r²SCAN run on SrMgTiPt2 in I-4m2 finished: enthalpy of formation = -0.82 eV/atom
r²SCAN run on Cu2CdSnSSe3 in Cm, +3% [010] uniaxial strain, lateral dimensions fixed finished: mean NN distance = 2.422 Å, min. Cu–1NN distance = 2.304 Å, longest Cu–X distance (X = first-shell neighbor) = 2.499 Å
HSE06 run on Ni2CuAl3 in Cmmm, at 5 GPa finished: calculated energy band gap = 0.00 eV
PET-OMat-S (machine-learned potential) run on Cu3AsTe4 in I-42m, uniaxial strain ε = +2% along [100] (remark: metallic, and in good metals electrons carry most of the heat; the lattice part leaves out scattering by electrons, so may be too high) finished: average lattice thermal conductivity at 300 K = 3.780 W/mK, κL (⊥ c, 300 K) = 4.101 W/mK, lattice thermal conductivity in the c direction at 300 K = 3.140 W/mK, isotropic average of the lattice thermal conductivity tensor at 300 K in the absence of isotopic disorder = 3.827 W/mK; vs expt.: unstrained Cu3AsTe4 (phase not stated): thermal conductivity = 5.9 W/(m K) (300 K)
r²SCAN run on HgZnSe2 in P-4m2, at 6 GPa finished: change in cell volume = -8.194 %
r2SCAN+D3(BJ) run on ZrMoS4 in R3m finished: volume per atom = 19.9 A^3/atom
r2SCAN+D3(BJ) run on bismuth(III) telluride in R3m finished: structural energy difference relative to the R-3m form = 13.82 meV atom⁻¹
PBEsol run on SrCu2SiS4 in I-42m, +1.2% biaxial strain in the (001) plane (remark: doubtful) finished: static εr = 11.3